## tetragonal CuCoY2 [#123]
HSE06 results
remark: not the ground state; doubtful
shear modulus (VRH average): 38.66 GPa
polycrystalline Young's modulus (Hill): 96.22 GPa
elastic stiffness constant C11: 114.9 GPa
elastic stiffness constant C12: 36.03 GPa
elastic stiffness constant C13: 36.42 GPa
elastic stiffness constant C33: 117.3 GPa

## rhombohedral ordered In2Si1.5Ge0.5O7 [#166]
MACE-MPA-0 (machine-learned potential) results
shear modulus (VRH average): 87.99 GPa
polycrystalline Young's modulus (Hill): 231.6 GPa
elastic stiffness constant C11: 357.8 GPa
elastic stiffness constant C12: 162.3 GPa
elastic stiffness constant C13: 171.4 GPa
elastic stiffness constant C33: 220.4 GPa

## orthorhombic PdCo6Fe [#25]
EAM (force field) results
shear modulus (VRH average): 55.53 GPa
polycrystalline Young's modulus (Hill): 150.4 GPa
ν (Hill average): 0.355
longitudinal wave speed c_L in a polycrystal: 5.192 km/s
transverse elastic wave velocity in the polycrystal: 2.464 km/s
Debye temperature (elastic): 363.5 K

## LaAlO3 [P21/m]
GAM results
shear modulus (VRH average): 53.45 GPa
polycrystalline Young's modulus (Hill): 137.4 GPa
ν (Hill average): 0.286
longitudinal wave speed c_L in a polycrystal: 6.039 km/s
transverse elastic wave velocity in the polycrystal: 3.308 km/s
Debye temperature (elastic): 449.9 K

## monoclinic ordered BeSnP1.5Sb0.5 [#5]
PET-OMAD-S (machine-learned potential) results
shear modulus (VRH average): 38.51 GPa
polycrystalline Young's modulus (Hill): 97.22 GPa
ν (Hill average): 0.262
longitudinal wave speed c_L in a polycrystal: 5.098 km/s
transverse elastic wave velocity in the polycrystal: 2.894 km/s
Debye temperature (elastic): 346.0 K

## Cu6SnO8 [Fm-3m]
MACE-MPA-0 (machine-learned potential) results
shear modulus (VRH average): 31.36 GPa
polycrystalline Young's modulus (Hill): 86.88 GPa
elastic stiffness constant C11: 176.2 GPa
elastic stiffness constant C12: 101.2 GPa
elastic stiffness constant C44: 27.83 GPa
ν (Hill average): 0.385

## rhombohedral sodium zinc fluoride [#161]
LDA results
shear modulus (VRH average): 30.69 GPa
polycrystalline Young's modulus (Hill): 83.22 GPa
elastic stiffness constant C11: 151.0 GPa
elastic stiffness constant C12: 88.62 GPa
elastic stiffness constant C13: 75.15 GPa

## orthorhombic SnWTi2 [#63]
MACE-MPA-0 (machine-learned potential) results
shear modulus (VRH average): 66.50 GPa
polycrystalline Young's modulus (Hill): 176.1 GPa
ν (Hill average): 0.324
longitudinal wave speed c_L in a polycrystal: 5.114 km/s
transverse elastic wave velocity in the polycrystal: 2.609 km/s
Debye temperature (elastic): 339.0 K

## Ni7Ag2 [P-62m]
EAM (force field) results
shear modulus (VRH average): 14.41 GPa
polycrystalline Young's modulus (Hill): 41.68 GPa
elastic stiffness constant C11: 169.0 GPa
elastic stiffness constant C12: 141.9 GPa
elastic stiffness constant C13: 77.53 GPa
elastic stiffness constant C33: 225.0 GPa

## cubic AlV7N2 [#225]
PBEsol results
shear modulus (VRH average): 88.19 GPa
polycrystalline Young's modulus (Hill): 235.1 GPa
elastic stiffness constant C11: 376.9 GPa
elastic stiffness constant C12: 163.5 GPa
elastic stiffness constant C44: 77.64 GPa
ν (Hill average): 0.333

## monoclinic In2B4PSb5 [#8]
PET-OMat-S (machine-learned potential) results
shear modulus (VRH average): 37.57 GPa
polycrystalline Young's modulus (Hill): 95.01 GPa
ν (Hill average): 0.265
Vickers hardness (empirical model): 5.672 GPa
longitudinal wave speed c_L in a polycrystal: 4.520 km/s
transverse elastic wave velocity in the polycrystal: 2.557 km/s

## cubic FeRuZrGe [#216]
vdW-DF-C09 results
shear modulus (VRH average): 78.76 GPa
polycrystalline Young's modulus (Hill): 208.5 GPa
elastic stiffness constant C11: 330.9 GPa
elastic stiffness constant C12: 130.3 GPa
elastic stiffness constant C44: 66.96 GPa
ν (Hill average): 0.324

## cubic Co3Zr [#221], lattice fixed to that of ZrIr3
SevenNet-l3i5 (machine-learned potential) results
shear modulus (VRH average): 19.32 GPa
polycrystalline Young's modulus (Hill): 52.75 GPa
elastic stiffness constant C11: 79.82 GPa
elastic stiffness constant C12: 58.05 GPa
elastic stiffness constant C44: 28.35 GPa
ν (Hill average): 0.365

## tetragonal AlCuV [#129]
PET-OMAD-S (machine-learned potential) results
shear modulus (VRH average): 55.74 GPa
polycrystalline Young's modulus (Hill): 147.2 GPa
elastic stiffness constant C11: 171.4 GPa
elastic stiffness constant C12: 139.9 GPa
elastic stiffness constant C13: 97.05 GPa
elastic stiffness constant C33: 221.4 GPa

## orthorhombic PdMg2Ba [#63]
PET-OMat-S (machine-learned potential) results
shear modulus (VRH average): 18.51 GPa
polycrystalline Young's modulus (Hill): 46.84 GPa
ν (Hill average): 0.265
longitudinal wave speed c_L in a polycrystal: 3.642 km/s
transverse elastic wave velocity in the polycrystal: 2.058 km/s
Debye temperature (elastic): 225.1 K

## MoFeIrSn [R3m]
PET-OMat-S (machine-learned potential) results
shear modulus (VRH average): 70.10 GPa
polycrystalline Young's modulus (Hill): 187.2 GPa
elastic stiffness constant C11: 302.5 GPa
elastic stiffness constant C12: 141.5 GPa
elastic stiffness constant C13: 121.8 GPa
elastic stiffness constant C33: 324.3 GPa

## tetragonal Li2MgGeS4 [#121], lattice fixed to that of MgLi2SnS4
MACE-MPA-0 (machine-learned potential) results
shear modulus (VRH average): 19.14 GPa
polycrystalline Young's modulus (Hill): 46.97 GPa
elastic stiffness constant C11: 52.06 GPa
elastic stiffness constant C12: 24.70 GPa
elastic stiffness constant C13: 18.08 GPa
elastic stiffness constant C33: 37.75 GPa

## tetragonal Ni6MnTa [#123]
PET-OMat-S (machine-learned potential) results
shear modulus (VRH average): 97.79 GPa
polycrystalline Young's modulus (Hill): 251.2 GPa
elastic stiffness constant C11: 345.5 GPa
elastic stiffness constant C12: 82.82 GPa
elastic stiffness constant C13: 150.3 GPa
elastic stiffness constant C33: 288.3 GPa

## hexagonal Ba3As2Sb [#189]
PBEsol results
shear modulus (VRH average): 15.14 GPa
polycrystalline Young's modulus (Hill): 39.67 GPa
elastic stiffness constant C11: 55.14 GPa
elastic stiffness constant C12: 30.55 GPa
elastic stiffness constant C13: 23.55 GPa
elastic stiffness constant C33: 49.29 GPa

## rhombohedral NiMn6Fe2Sc3 [#166]
PET-OMat-S (machine-learned potential) results
shear modulus (VRH average): 26.05 GPa
polycrystalline Young's modulus (Hill): 72.36 GPa
elastic stiffness constant C11: 114.3 GPa
elastic stiffness constant C12: 95.63 GPa
elastic stiffness constant C13: 93.08 GPa
elastic stiffness constant C33: 228.9 GPa

## tetragonal Al4MnY2Ge2 [#139]
SevenNet-0 (machine-learned potential) results
shear modulus (VRH average): 27.05 GPa
polycrystalline Young's modulus (Hill): 73.86 GPa
elastic stiffness constant C11: 131.4 GPa
elastic stiffness constant C12: 77.00 GPa
elastic stiffness constant C13: 69.00 GPa
elastic stiffness constant C33: 128.3 GPa

## trigonal BeCd5S5Te [#156]
MACE-MPA-0 (machine-learned potential) results
shear modulus (VRH average): 11.11 GPa
polycrystalline Young's modulus (Hill): 31.03 GPa
elastic stiffness constant C11: 57.82 GPa
elastic stiffness constant C12: 44.10 GPa
elastic stiffness constant C13: 38.18 GPa
elastic stiffness constant C33: 98.16 GPa

## NbCoNiCu [Pmmm]
SevenNet-0 (machine-learned potential) results
remark: doubtful: it relaxed to a cell whose proportions differ from the given one's by over 8%
shear modulus (VRH average): 43.13 GPa
polycrystalline Young's modulus (Hill): 120.7 GPa
ν (Hill average): 0.399
longitudinal wave speed c_L in a polycrystal: 5.350 km/s
transverse elastic wave velocity in the polycrystal: 2.191 km/s
Debye temperature (elastic): 316.8 K

## orthorhombic Hg4Ca2Ba [#71]
SevenNet-l3i5 (machine-learned potential) results
shear modulus (VRH average): 10.90 GPa
polycrystalline Young's modulus (Hill): 29.01 GPa
ν (Hill average): 0.331
longitudinal wave speed c_L in a polycrystal: 2.385 km/s
transverse elastic wave velocity in the polycrystal: 1.198 km/s
Debye temperature (elastic): 126.2 K